crystal, system, method, remark, +1/-1 trap level above the valence band edge of amorphous HfSiO4 [eV], depth of the (+1/-1) defect level below the conduction band edge of amorphous HfSiO4 [eV]
interstitial hydrogen near the interface between HfSiO4 and Si(001), "0.6 Å into the Si from interface 1, the upper (001) face of Si against HfSiO4, bonded to 1 O at charge +1, bonded to 2 Hf at charge -1", hybrid DFT (HSE06), one site in one model; one charge is only metastable; its depth differs with its charge; this method missed its lab check, 3.91, 1.99